{"formula": "NaPbSb", "sg": "P4/nmm", "xc": "PET-OMat-S (machine-learned potential)", "lowest optical phonon at the zone centre (negative if imaginary) [cm⁻¹]": 35.66}
{"formula": "MgBeSi₂As₄", "sg": "I4̄", "xc": "r²SCAN", "mean electron mass [m_e]": 0.38}